DFT results

1. Al(CH$_3$CH(CH$_2$)CH$_3$)2F on Al-terminated NiAl(100): rev-vdW-DF2 (remark: some starts fell apart, so it may be short-lived) d$_{min}$(Al_ads-Al_surf) 2.65 Å, closest F(ads)–Al(surf) contact 1.81 Å, d_Al–C of the adsorbed species 2.00 Å, maximum C–C bond distance in the adsorbate 1.53 Å, d_C–H of the adsorbed species 1.14 Å, d_Al–F of the adsorbed species 1.92 Å